Within a collision-limit estimate on CCSD(T)//PBE0-D3(BJ), the gas-phase reaction Pd(tfac)2 → Pd(tfac) + tfac (tfac: trifluoroacetylacetonato) (remark: not checked against measurements) is found to have an upper limit of log10 k∞ (k∞ in s⁻¹) at 200 °C of -16.9, an upper limit of log10 k∞ (k∞ in s⁻¹) at 300 °C of -10.0 and an upper limit of log10 k∞ (k∞ in s⁻¹) at 400 °C of -5.2.
the gas-phase reaction [AgI]2 → 2 AgI was studied in a collision-limit estimate on ωB97M(2)//PBE0-D3(BJ) (remark: not checked against measurements), where its upper limit of log10 k∞ (k∞ in s⁻¹) at 200 °C equals -5.2, its upper limit of log10 k∞ (k∞ in s⁻¹) at 300 °C equals -1.3 and its upper limit of log10 k∞ (k∞ in s⁻¹) at 400 °C equals 1.5.
the gas-phase reaction Cu(nacnac)(NMe3) → Cu(nacnac) + NMe3 (nacnac: N,N'-dimethyl-2,4-pentanediiminato) was studied in a collision-limit estimate on ωB97M-V//PBE0-D3(BJ) (remark: not checked against measurements), where its upper limit of log10 k∞ (k∞ in s⁻¹) at 200 °C equals 9.6, its upper limit of log10 k∞ (k∞ in s⁻¹) at 300 °C equals 11.1 and its upper limit of log10 k∞ (k∞ in s⁻¹) at 400 °C equals 12.2.
Within a collision-limit estimate on r2SCAN-D4//PBE0-D3(BJ), the gas-phase reaction ZnHF → ZnH + F (remark: not checked against measurements) is found to have an upper limit of log10 k∞ (k∞ in s⁻¹) at 200 °C of -41.9, an upper limit of log10 k∞ (k∞ in s⁻¹) at 300 °C of -31.7 and an upper limit of log10 k∞ (k∞ in s⁻¹) at 400 °C of -24.5.